DFT results

a-SiO₂ with an OH site density of 4.1 sites/nm², reaction [C11H19O2]* + Ru(EtCp)2 → EtCp* + [C11H19O2]Ru(EtCp)* (Ru(EtCp)2 = bis(ethylcyclopentadienyl)ruthenium) at a full inhibitor layer of 2,2,6,6-tetramethyl-3,5-heptanedione (enol) (bound by Hthd + OH* → C11H19O2* + H2O; 1.4 per nm²), less one molecule per cell,, 1.45 nm² slab cell, gas phase at 10 Pa
functional: transition-state theory on optB88-vdW//r2SCAN+rVV10
remark: not checked against measurements; from a constrained structure, not a true saddle; one patch of a glass that a learned potential made; the slab has a lower form; with estimated vibrations
log k (base 10, k in s⁻¹) for the surface reaction from the adsorbed state at 250 °C: -48.3